Computed values

According to MACE-MPA-0 (machine-learned potential), monoclinic Ag3 C6 K2 Na1 (C2/m) has a heat of formation of 0.31 eV/atom.